Computed values

With optB88-vdW//PBE0-D3(BJ), we obtain for the gas-phase reaction NbOCl3 → NbCl3 + O (remark: not checked against measurements) a Δ_rH(298 K) of 784.5 kJ mol⁻¹.
With PBE0-D3(BJ)//ωB97X-D3(BJ), we obtain for the gas-phase reaction HfCp2Cl2 + C6H5OH → Hf(OC6H5)CpCl2 + CpH (second reactant: a molecular model of a phenolic hydroxyl; surface modeled: an oxidised carbon mask, or a resist) (remark: not checked against measurements) a Δ_rH(298 K) of -2.3 kJ mol⁻¹.
With r2SCAN-D4//ωB97X-D3(BJ), we obtain for the gas-phase ligand exchange NbBr5 + AlI3 → NbBr4I + AlBrI2 (remark: not checked against measurements) a Δ_rH(298 K) of -1.0 kJ mol⁻¹.
Calculations on the addition reaction OsO₄ + H₂O → OsO₃(OH)₂ in the gas phase with ωB97M-V//ωB97X-D3(BJ) (remark: not checked against measurements) yield a Δ_rH(298 K) of 76.4 kJ mol⁻¹, a ΔG_rxn (100 °C, 1 bar) of 126.9 kJ mol⁻¹, a ΔG_rxn (200 °C, 1 bar) of 140.7 kJ mol⁻¹, a ΔG_rxn (300 °C, 1 bar) of 154.3 kJ mol⁻¹ and a ΔG_rxn (400 °C, 1 bar) of 167.8 kJ mol⁻¹.